AgScSe2 (P212121): calculated and measured properties

### Density
| source | value | notes |
|---|---|---|
| r2SCAN meta-GGA | 5.78 g/cm³ | calculated |
| r2SCANh | 5.78 g/cm³ | calculated |
| r2SCAN+rVV10 | 5.88 g/cm³ | calculated |
| HSE06 hybrid DFT | 5.751 g/cm³ | calculated |
| lab | 5.33 g/cm³ | orthorhombic, AgErSe2 type, X-ray density |